- Al(CH3CH(CH2)CH3)I2* decomposition to Al(CH3CH(CH2)CH3)I* + I* over the Al/Sc-terminated (111) surface of Al3Sc: rev-vdW-DF2 Al-I bond length in the transition state (breaking bond) 3.13 angstrom, absolute value of the transition-state imaginary frequency, frozen slab 24 1/cm, net adsorbate charge at the transition state from Bader analysis -0.85 e, ZPVE correction to the forward barrier height 0.00 eV
- AlH2I* → AlH2* + I* step on the Al-terminated γ-TiAl(110) slab: rev-vdW-DF2 Al-I bond length in the transition state (breaking bond) 3.33 angstrom, absolute value of the transition-state imaginary frequency, frozen slab 32 1/cm, net adsorbate charge at the transition state from Bader analysis -1.22 e, ZPVE correction to the forward barrier height -0.04 eV
- surface reaction Al(Me-amd)I(ads) → Al(Me-amd)(ads) + I(ads) on CoAl(110) with mixed Al/Co termination, Me-amd: N,N'-dimethylacetamidinate: rev-vdW-DF2 Al-I bond length in the transition state (breaking bond) 4.53 angstrom, absolute value of the transition-state imaginary frequency, frozen slab 30 1/cm, net adsorbate charge at the transition state from Bader analysis 0.60 e, ZPVE correction to the forward barrier height 0.00 eV
- the reaction Al(Me-amd)I2* → Al(Me-amd)I* + I* on Al-terminated θ-CuAl2(001), Me-amd: N,N'-dimethylacetamidinate: rev-vdW-DF2 Al-I bond length in the transition state (breaking bond) 4.11 angstrom, absolute value of the transition-state imaginary frequency, frozen slab 12 1/cm, net adsorbate charge at the transition state from Bader analysis -1.81 e, ZPVE correction to the forward barrier height 0.00 eV
- the reaction Al(CH3)ClI* → Al(CH3)Cl* + I* on Al-terminated Al3Ta(110): rev-vdW-DF2 Al-I bond length in the transition state (breaking bond) 4.71 angstrom, absolute value of the transition-state imaginary frequency, frozen slab 14 1/cm, net adsorbate charge at the transition state from Bader analysis -0.98 e, ZPVE correction to the forward barrier height -0.01 eV
- surface dissociation step AlHI2* + * → AlHI* + I* on Al/Ni-terminated NiAl(110): rev-vdW-DF2 Al-I bond length in the transition state (breaking bond) 2.94 angstrom, absolute value of the transition-state imaginary frequency, frozen slab 19 1/cm, net adsorbate charge at the transition state from Bader analysis 0.05 e, ZPVE correction to the forward barrier height -0.01 eV
- the reaction AlHI2* → AlHI* + I* on Mo(110): rev-vdW-DF2 Al-I bond length in the transition state (breaking bond) 3.77 angstrom, absolute value of the transition-state imaginary frequency, frozen slab 44 1/cm, net adsorbate charge at the transition state from Bader analysis -0.42 e, ZPVE correction to the forward barrier height -0.01 eV
- surface dissociation step AlFI2* + * → AlFI* + I* on Al/Rh-terminated RhAl(110): rev-vdW-DF2 Al-I bond length in the transition state (breaking bond) 3.92 angstrom, absolute value of the transition-state imaginary frequency, frozen slab 71 1/cm, net adsorbate charge at the transition state from Bader analysis 0.23 e, ZPVE correction to the forward barrier height -0.01 eV
- Al–I bond cleavage in Al(N(CH3)2)I* to give Al(N(CH3)2)* and I* on Al-terminated Al3Ti(110): rev-vdW-DF2 Al-I bond length in the transition state (breaking bond) 3.40 angstrom, absolute value of the transition-state imaginary frequency, frozen slab 37 1/cm, net adsorbate charge at the transition state from Bader analysis -1.01 e, ZPVE correction to the forward barrier height -0.01 eV
- the reaction AlF2I* → AlF2* + I* on Al/Ir-terminated IrAl(110): rev-vdW-DF2 (remark: DFT didn't follow the whole path) Al-I bond length in the transition state (breaking bond) 3.02 angstrom, absolute value of the transition-state imaginary frequency, frozen slab 35 1/cm, net adsorbate charge at the transition state from Bader analysis 0.09 e, ZPVE correction to the forward barrier height -0.01 eV